| crystal | space group | functional | remark | highest-frequency Γ mode without LO–TO splitting [1/cm] |
|---|---|---|---|---|
| Ti3TaMo8 | Immm | EAM (force field) | without LO-TO splitting | 292 |
| ZrNi2Ge2 | I4/mmm, no. 139 | PBEsol | without LO-TO splitting | 304 |
| chalcopyrite SnMgSb2 | - | MACE-MPA-0 (machine-learned potential) | without LO-TO splitting | 242 |
| YZnRhGe2 | I-4m2 | SevenNet-0 (machine-learned potential) | without LO-TO splitting | 210 |
| Au8Ga3Sn2 | C2/m | PBEsol | without LO-TO splitting | 229 |
| Zn2PdHf | F-43m, no. 216 | SevenNet-0 (machine-learned potential) | without LO-TO splitting | 153 |
| Sn3Pt2Sc3 | P-62m, no. 189 | PBEsol | without LO-TO splitting | 239 |
| Al7In6 | R-3m, no. 166 | PBEsol | without LO-TO splitting | 343 |